Simulation summary

r²SCAN gives the (110) face of niobium monoxide [Pm-3m, cubic] (top layer Nb2O2, then NbO) a workfunction of 3.21 eV.

r²SCAN gives the (110) face of Al20CeCr2 [Fd-3m, cubic] (top layer CrAl, then 2 Al) a workfunction of 4.17 eV.

r²SCAN gives the (201) face of Cu2Gd2In [P4/mbm, tetragonal] (top layer Cu, then Gd) a workfunction of 3.39 eV.

r²SCAN gives the (010) face of Al8Fe2La [Pbam, orthorhombic] (top layer Al, then LaAl) a workfunction of 4.15 eV.

r²SCAN gives the (110) face of GeTi5 [Cmmm, orthorhombic] (top layer a half-occupied layer of Ge, then Ti) a workfunction of 3.94 eV.

r²SCAN gives the (102) surface of WGe2 [Pnma] (ending in Ge over Ge and Ge) a workfunction of 4.50 eV.

r²SCAN gives the (100) face of CoIn5Sm [P4/mmm, tetragonal] (top layer a half-occupied layer of In, then SmCoIn2) a workfunction of 4.14 eV.

r²SCAN gives the (110) surface of PdBe5 [F-43m] (ending in half a plane of Be over PdBe3) a workfunction of 4.49 eV.

r²SCAN+rVV10 predicts that the (0001) face of Mo2SSe2Te [P3m1, trigonal] (top layer Se, then Mo, Se and Te) has a workfunction of 4.72 eV.

r²SCAN gives the (10-10) surface of V6C5 [P3112] (ending in V2C5 over 4 V) a workfunction of 3.85 eV.

r²SCAN predicts that the (10-1) face of Ni4P16W [C2/c, monoclinic] (top layer P, then Ni and 3 P) has a workfunction of 5.15 eV.

r²SCAN predicts that the (101) face of IrMgRhV [P4mm, tetragonal] (top layer Mg, then Ir) has a workfunction of 3.95 eV.

r²SCAN gives the (001) surface of Ce2Mo2C3 [C2/m] (ending in Ce over C) a workfunction of 2.85 eV.

r²SCAN predicts that the (111) face of Cr3Rh [Pm-3n, cubic] (top layer Rh, then 3 Cr) has a workfunction of 4.08 eV.

r²SCAN gives the (100) face of CoS4V2 [C2/m, monoclinic] (top layer a half-occupied layer of Co, then S) a workfunction of 4.60 eV.

r²SCAN gives the (10-10) face of Au2BaPt3 [P6/mmm, hexagonal] (top layer a half-occupied layer of BaPt, then Au) a workfunction of 2.77 eV.

r²SCAN predicts that the (103) face of ThCr2Si2-type Ir2Si2Tb (top layer Ir, then Si) has a workfunction of 4.32 eV.

r²SCAN gives the (131) face of CoGe2Y [Cmcm, orthorhombic] (top layer Co, then Ge) a workfunction of 4.13 eV.

r²SCAN+rVV10 gives the (010) face of BiGeS5Sr2 [Cmc2_1, orthorhombic] (top layer S, then S) a workfunction of 4.35 eV.

r²SCAN gives the (001) face of AlNi2ScY [Imm2, orthorhombic] (top layer Sc, then Ni2Al) a workfunction of 2.62 eV.

r²SCAN gives the (0001) surface of hP12-WB2 [P63/mmc] (ending in 2 B over W) a workfunction of 6.37 eV.

r²SCAN predicts that the (0001) face of Ga3Nb2Pt [P6_3/mmc, hexagonal] (top layer 3 Ga, then Nb) has a workfunction of 4.43 eV.

r²SCAN+rVV10 gives the (110) surface of Cu2MgSnTe4 [I-4] (ending in Te over CuSn) a workfunction of 5.10 eV.

r²SCAN gives the (0001) surface of Sc16O15 [R-3m] (ending in 4 Sc over 4 O and 4 Sc) a workfunction of 4.08 eV.